Computed values

compound; space group; system; theory; bulk elastic modulus [GPa]
orthorhombic Ge2 La2 Mg1 Zn1; Immm, orthorhombic; lattice parameters set to MgZnLa₂Sn₂ values; DFT-HSE06; 35
orthorhombic Mg8 Se1 Te7; Pmm2, orthorhombic; -; DFT-PBEsol; 37
hexagonal Co1 Se2 Zr6; P6̄2m, hexagonal; -; SevenNet-l3i5 (machine-learned potential); 102
Hg2SiSe4; I-42m; on the lattice of Hg2SiS4; DFT-PBEsol; 55
TaTi2O6; P-31m; P-31m order with 33% unlike pairs; MACE-MPA-0 (machine-learned potential); 128
rhombohedral Ba1 In2 O6 Sn1; R3̄, rhombohedral; -; SevenNet-0 (machine-learned potential); 79
hexagonal Ge1 Mn1 Pt1; P6₃/mmc, hexagonal; -; DFT (LDA); 165
trigonal Be4 Cd2 Se3 Te3; P3m1, trigonal; -; DFT-PBEsol; 57
hexagonal Co3 Ge1 Si2 Ti3; P6̄, hexagonal; -; MACE-MPA-0 (machine-learned potential); 186
Be4ZnSe5; I-4m2; -; PET-OMat-S+D3(BJ) (machine-learned potential); 77
monoclinic Hf1 S6 Sn2; C2/m, monoclinic; -; MACE-MPA-0+D3(BJ) (machine-learned potential); 46
rhombohedral C3 Nb2 Ti2; R3̄m, rhombohedral; -; DFT-PBEsol; 213